C13H9BrN2O2 (P21)
functional: r2SCAN+rVV10 shifted to the HSE06 gap
lowest photon energy with direct absorption coefficient α_dir ≥ 1 μm⁻¹: 2.92 eV
calculated energy difference ΔE (absorption onset minus band gap): 0.10 eV
lowest photon energy with direct absorption coefficient α_dir ≥ 10 μm⁻¹: 3.00 eV
direct-transition absorption coefficient α(589 nm): 0.00 per μm
photovoltaic efficiency limit of a 0.5 μm film from direct optical transitions: 5.4 %

RbC8 (Fddd)
functional: r²SCAN
orbital-resolved DOS at E_F for C 2p (eV⁻¹ per C atom): 0.17

Sr3NiScO6 (C2/c)
functional: r2SCAN+U
θ_CW: 14 K

Na3La2TiS6 (C2/m)
functional: r²SCAN
net magnetic moment μ: 0.00 μB/atom

HfMn4Ga (F-43m)
functional: r²SCAN
mean Mn spin magnetic moment including the spin polarization it induces: 2.53 μB

Re2N (P63/mmc)
functional: r²SCAN
free-carrier plasma energy without interband screening: 5.42 eV
smallest principal Drude plasma energy ħω_p: 4.82 eV
lowest plasmon energy: 14.89 eV
total solar absorptance of an opaque surface: 45 %
daylight transmittance of a 10 nm film: 18 %
energy width ΔE of the hyperbolic window: 0.00 eV

ordered Ba1.5Sr0.5ReN3 (P-3m1)
functional: r²SCAN
mean atomic volume: 21.7 Å³ per atom

Sr2Au4Zn3Bi (P-4m2)
functional: r²SCAN
mean Bader atomic volume of strontium: 19.6 Å^3
mean Bader atomic volume of gold: 28.0 Å^3
mean Bader atomic volume of zinc: 16.1 Å^3
mean Bader atomic volume of bismuth: 28.5 Å^3

Cs2KGaI4 (P2/m)
functional: r2SCAN+rVV10 shifted to the HSE06 gap
zero-frequency electronic refractive index: 1.89
optical dielectric constant: 3.57
refractive index at a wavelength of 589 nm: 1.96
long-wavelength Δn: 0.016
birefringence (λ = 589 nm): 0.022
ν_d: 17

Pt2RhIn (I-4m2)
functional: r²SCAN
density of states at the Fermi level: 1.00 per eV per atom

Cu4Au3Al4 (I4/mmm)
functional: r²SCAN
remark: metallic, and in good metals electrons carry most of the heat
bulk modulus divided by modulus of rigidity: 3.71
longitudinal speed of sound: 4.41 km s⁻¹
sound velocity v_T (shear mode): 1.96 km s⁻¹
average elastic wave velocity v_m: 2.22 km s⁻¹
Debye temp.: 273 K
κ_L,min: 0.79 W/mK

Ti2Pt2Ag (P4/mbm)
functional: r²SCAN
d_NN(Ti–Pt): 2.61 Å
nearest-neighbour spacing d(Ag–Ag): 2.85 Å

UNi2Si2 (I4/mmm)
functional: r²SCAN
largest spin magnetic moment in an atom-centered sphere: 2.13 μB

CaP3 (C2/m)
functional: r²SCAN
elastic shear modulus: 27.9 GPa
Young's modulus E: 71.9 GPa
Poisson's ratio: 0.29
mass per unit volume: 2.71 g/cc
modulus of hydrostatic compression: 55.6 GPa
universal anisotropy index A^U: 3.6

C12H8Cl2N2O4S (P-1)
functional: r2SCAN+rVV10
energy above the hull (EAH): 424 meV/atom
cohesive energy of the solid: 4.91 eV per atom
mass per unit volume: 1.71 g/cc

Mg2FePd9 (P4/mmm)
functional: r²SCAN
mean Bader atomic volume of magnesium: 5.4 Å^3
mean Bader atomic volume of iron: 10.7 Å^3
mean Bader atomic volume of palladium: 17.5 Å^3